Computed values

| Crystal | Space group | Case | Method | Result |
|---|---|---|---|---|
| TaVPd2Si4 | #123 | - | N12 | density of states within about 0.2 eV of the Fermi level 0.574 states/eV per atom; elastic constant C11 207.1 GPa; elastic constant C12 214.6 GPa; elastic constant C13 189.6 GPa; elastic constant C33 245.0 GPa; elastic constant C44 35.95 GPa |
| Ni3Sn4 | #12 | +2.4% shear deformation between [010] and [100] | GAM | density of states within about 0.2 eV of the Fermi level 0.433 states/eV per atom; energy relative to the unstrained cell 1.310 meV/atom; shear stress 0.952 GPa |
| Nb4Pt | #12 | - | LDA | density of states within about 0.2 eV of the Fermi level 0.833 states/eV per atom |
| HfTiSn2 | #123 | - | PBEsol+SOC | density of states within about 0.2 eV of the Fermi level 0.562 states/eV per atom; mean Fermi velocity 4.183 10⁵ m/s |
| HfNbN2 | #164 | with the lattice vectors of HfZrN2 | LDA (VWN) | density of states within about 0.2 eV of the Fermi level 0.254 states/eV per atom |
| CaCd2As2 | I4/mmm | on the lattice of CaAg2As2 | rMGGAC | density of states within about 0.2 eV of the Fermi level 0.214 states/eV per atom |
| Rh3PdGa2 | #10 | - | HISS | density of states within about 0.2 eV of the Fermi level 0.383 states/eV per atom |
| TiPt2In | #123 | with the lattice vectors of ScPt2In | LDA | density of states within about 0.2 eV of the Fermi level 0.712 states/eV per atom; mean Fermi velocity 3.322 10⁵ m/s |